Simulation summary

DD-PBE0 on HSE06 geometries predicts that a Ta interstitial (Ta(i)) in α-aluminium oxide (charge 0, spin 1/2, about C1 symmetry, nucleus: O with 3 Al at 1.81 to 1.93 Å and 1 Ta at 2.18 Å, 2.18 Å from the atom with the most spin) (remark: the sign means little, as η is near 1) has a quadrupole coupling eQVzz/h of ¹⁷O of -1.40 MHz. r²SCAN on HSE06 geometries predicts that a Pb dopant on a Hf site (PbHf) in monoclinic hafnium dioxide (P2_1/c, No. 14) (charge +1, spin 1/2, about C1 symmetry, nucleus: O with 2 Hf at 2.05 to 2.16 Å and 1 Pb at 2.10 Å, 2.85 Å from the atom with the most spin) has a quadrupole coupling eQVzz/h of ¹⁷O of -4.36 MHz and a net spin on the atom (in its Voronoi cell) of 0.037 electrons.